Calculated properties

| Compound | System | Functional | Mean Bader charge of Sc [e] | Mean Bader charge of Zr [e] | Mean Bader charge of O [e] |
|---|---|---|---|---|---|
| Sc-doped antipolar o-ZrO2 (Pbca), Sc on 6.25% of cation sites, 1.56% compensating and 3.12% uncompensated V_O as fractions of O sites | stress-free, Zr30Sc2O61 SQS supercell, one configuration | r2SCAN+rVV10 | 2.08 | 2.61 | -1.35 |